Relaxed structures from a DFT study of the gas-phase ligand exchange Rh(hfac)(CO)2 + BH3 → RhH(CO)2 + BH2OC(CF3)(CHC(CF3)(O)); hfac: hexafluoroacetylacetonate

They can include metastable forms and fragments. Learned potentials proposed many of the starting structures.

The products' complex (1 B, 7 C, 6 F, 4 H, 4 O and 1 Rh atoms, singlet), relaxed in ωB97X-D3(BJ):
23
pbc="F F F"
Rh 0.054 1.399 -0.87
C 0.993 0.338 -2.225
O 1.525 -0.216 -3.054
C -0.833 2.867 0.015
O -1.302 3.792 0.47
O 1.39 -1.583 -0.036
C 1.173 -0.585 0.714
C -0.09 -0.002 0.92
H -0.282 0.653 1.766
C -1.084 -0.329 -0.061
O -0.937 -1.338 -0.871
C -2.556 0.077 0.122
F -3.247 -0.979 0.568
F -3.104 0.487 -1.024
F -2.69 1.063 1.033
C 2.425 -0.029 1.417
F 2.117 1.007 2.213
F 2.994 -0.979 2.165
F 3.314 0.39 0.506
B 0.125 -2.381 -0.537
H -0.248 -3.03 0.415
H 0.439 -2.962 -1.537
H -0.177 2.34 -2.11

An intermediate (1 B, 7 C, 6 F, 4 H, 4 O and 1 Rh atoms, singlet), relaxed in ωB97X-D3(BJ):
23
pbc="F F F"
Rh -1.432 1.471 -1.175
C -1.284 3.362 -1.279
O -1.194 4.493 -1.308
C -2.918 1.493 -2.265
O -3.837 1.472 -2.935
O 0.215 1.479 0.123
C 0.977 0.768 0.783
C 1.083 -0.64 0.959
H 1.852 -0.935 1.671
C 0.357 -1.699 0.445
O -0.568 -1.799 -0.425
C 0.671 -3.11 1.004
F 1.046 -3.92 0.005
F -0.429 -3.622 1.574
F 1.649 -3.11 1.922
C 2.014 1.572 1.631
F 1.978 2.871 1.339
F 1.745 1.423 2.941
F 3.261 1.123 1.41
B -1.132 -0.852 -1.454
H -1.977 -0.14 -0.748
H -0.251 -0.216 -2.021
H -1.828 -1.486 -2.196

The reactants' complex (1 B, 7 C, 6 F, 4 H, 4 O and 1 Rh atoms, singlet), relaxed in ωB97X-D3(BJ):
23
pbc="F F F"
Rh -0.124 1.391 -1.033
C -0.079 1.541 -2.903
O -0.056 1.6 -4.034
C -1.173 2.94 -0.889
O -1.824 3.861 -0.78
O 1.003 -0.301 -1.161
C 1.213 -1.1 -0.21
C 0.847 -0.971 1.134
H 1.103 -1.768 1.827
C 0.214 0.175 1.627
O -0.168 1.195 0.995
C -0.061 0.285 3.145
F -1.361 0.515 3.362
F 0.642 1.307 3.658
F 0.282 -0.829 3.809
C 2.006 -2.35 -0.653
F 1.374 -2.966 -1.659
F 2.166 -3.235 0.342
F 3.224 -1.983 -1.081
B -2.219 0.232 -1.368
H -2.816 0.914 -2.16
H -2.518 0.312 -0.205
H -1.675 -0.764 -1.766
